- amorphous InGaZnO4 (cooled at 270 K/ps), Zn atom (bonded to 5 O; 2.51 Å from the defect) at interstitial H (charge +1; as a hydroxyl; nearest metals Zn at 2.4 Å, Zn at 2.5 Å, Zn at 2.6 Å, Ga at 2.6 Å and In at 2.6 Å): DFT (r2SCAN) (remark: such values missed their lab check; a learned potential made the glass) quadrupole coupling C_Q of ⁶⁷Zn 14.8 MHz, field-gradient asymmetry η 0.87